Formula, Case, Theory, Remark, Result
amorphous SiO₂ with 4.1 OH groups/nm², "C atom (in C2H6NSn; bonded to 3 H and N; one of 2 alike) of the adsorbed product of the step O-H* + (O)2Sn(NMe2)2* → (O)3Sn(NMe2)* + HNMe2 (earlier: Sn(NMe2)4 binds at O-H and loses NMe2 as HNMe2, then the grafted group loses NMe2 as HNMe2 to another O-H), coverage 0.69 per nm²", HSE06 ΔSCF on r2SCAN+rVV10 geometries, "its lab check passed, but had no case like this; one small patch, and a learned potential made the glass; the surface is metastable, as it has a lower form; the product may have lower forms", "C 1s core ionization energy (relative to the vacuum level of the surface with no adsorbate, calibrated using one experimental peak) 291.34 eV"
hydroxylated (-111) surface of monoclinic HfO₂ with 2.3 terminal and 2.3 bridging OH groups per nm², "C atom (bonded to H and 2 C) of intact adsorbed hexafluoroacetylacetone (enol), coverage 0.76 per nm²", PBEsol ΔSCF on r2SCAN+rVV10 geometries, "its lab check passed, but had no case like this; at best metastable, as a reacted form is lower; a bond of the surface opens", "C 1s core ionization energy (relative to the vacuum level of the surface with no adsorbate, calibrated using one experimental peak) 289.68 eV"
pristine ruthenium (0001) substrate, "C atom (in C14H17Ru; bonded to 2 H and 2 C; one of 2 alike) of the adsorbed product of the step Ru(EtCp)2 → C14H17Ru* + H* (Ru(EtCp)2 dissociates at a C-H bond of an ethyl's CH3), coverage 0.99 per nm²", PBEsol ΔSCF on r2SCAN+rVV10 geometries, "its lab check passed, but had no case like this; the product may have lower forms; the hole is probably overscreened in this small cell; a charge-transfer final state, so the main line may lie higher", carbon 1s electron binding energy below the Fermi level after calibration against a single experimental peak 286.13 eV
amorphous Al2O3 with 7.2 F per nm², "C atom (bonded to 3 H and Si; one of 3 alike) of intact adsorbed SiMe3(NMe2), coverage 0.90 per nm²", PBEsol ΔSCF on r2SCAN+rVV10 geometries, "its lab check passed, but had no case like this; one small patch, and a learned potential made the glass; the surface is metastable, as it has a lower form; a bond of the surface opens", "C 1s core ionization energy (relative to the vacuum level of the surface with no adsorbate, calibrated using one experimental peak) 290.65 eV"
clean Si(100)-p(2×2) surface with asymmetric dimers, "C atom (bonded to H, O and 2 C) of intact adsorbed iPrOH, coverage 0.85 per nm²", r2SCAN ΔSCF on r2SCAN+rVV10 geometries, "less sure, as electrons probably drifted into a level that the hole pulls down", "C 1s core ionization energy (relative to the vacuum level of the surface with no adsorbate, calibrated using one experimental peak) 292.40 eV"
bare Mo(110), "C atom (in C2H6N; bonded to 3 H and N; one of 2 alike) of the adsorbed product of the step SiMe3* → SiMe2* + Me* (earlier: SiMe3(NMe2) dissociates at its bond to NMe2), coverage 0.89 per nm²", RPBE ΔSCF on r2SCAN+rVV10 geometries, "its lab check passed, but had no case like this; the product may have lower forms", carbon 1s electron binding energy below the Fermi level after calibration against a single experimental peak 285.37 eV